DFT results

tetragonal ordered SnS₀.₈Te₀.₂ [I4/m]
functional: PBEsol
enthalpy of formation: -0.39 eV/atom

PbSiCSn [P3m1]
functional: PBEsol
enthalpy of formation: 0.63 eV/atom

hexagonal Br₂MoN₂Nb [P6̄m2]
functional: PBE+D3(BJ)
enthalpy of formation: -0.06 eV/atom

tetragonal BiO₆ScSr₂ [P4/mmm]
functional: PBEsol
enthalpy of formation: -2.42 eV/atom

monoclinic PdPt₃Si₄ [Pm]
functional: r2SCAN+rVV10
remark: doubtful: it includes the strain energy of another functional's geometry
enthalpy of formation: -0.66 eV/atom

tetragonal In₂LuSi [P4/mmm]
functional: PET-MAD-S 1.6 (machine-learned potential)
enthalpy of formation: -0.30 eV/atom

trigonal Al₃As₂P [P3m1]
functional: PBEsol
enthalpy of formation: -0.47 eV/atom

trigonal SSe₃TaW [P3m1]
functional: r2SCAN+D3(BJ)
enthalpy of formation: -0.85 eV/atom

monoclinic Bi₂Ni₃Sn₂ [C2/m]
functional: LDA
enthalpy of formation: 0.03 eV/atom

tetragonal Ga₈Mn₇Sn₈Zr₆ [I4/mmm]
functional: PBE
enthalpy of formation: -0.14 eV/atom

tetragonal AlLaPb [I4₁md]
functional: PET-OMat-S (machine-learned potential)
enthalpy of formation: -0.39 eV/atom

hexagonal silicon(IV) sulfide [P6₃/mmc]
functional: LDA
enthalpy of formation: -0.28 eV/atom
lab value: SiS2 (Ibam): formation enthalpy = -250.6 kJ/mol, or -0.8658 eV/atom (298 K)